DFT results

formula  space group  case  measured  method  VBM depth below vacuum [eV]
α-SnO  P4/nmm  sheet, 3 layers  SnO (P4/nmm): ionisation energy 4.65 eV (film, p-type, measured in air, photoelectron spectroscopy in air)  PBE+D3(BJ)  4.28